DFT results

orthorhombic Sr2Bi2O5 (Pnma, #62) / LAK / formation energy per atom: -2.1 eV atom⁻¹
o-Fe7C3 (Pnma, #62) / DFT-HSE06 (remark: it relaxed far from the starting structure) / formation energy per atom: 0.3 eV atom⁻¹
monoclinic KEuPSe4 (P21/m, #11) / PBE+D3 (remark: in its own antiferromagnetic order) / net magnetic moment μ: 0.0 μB per atom
KLuW2O8 (C2/c) / r2SCAN+rVV10 / frequency of the highest optical mode at Γ with LO–TO splitting: 948 1/cm
cubic MgO (Fm-3m, #225) / B3LYP / frequency of the q = 0 transverse optical mode: 372 1/cm; vs observed: zone-centre TO phonon = 401 cm⁻¹ (cubic)
monoclinic NaNiO2 / HSE06+D3 / calculated minimum direct band gap: 2.67 eV
livingstonite (HgSb4S8) / vdW-DF2 / calculated band gap: 1.3 eV; vs observed: band gap = 1.6 eV (295 K, p-type)
rock-salt LaN (Fm-3m, #225) / PBE0 / TD: 420 K; vs observed: Debye temperature = 300 K (B1, calorimetric, computed per mole of metal atoms, not per mole of all atoms, low-temperature specific heat)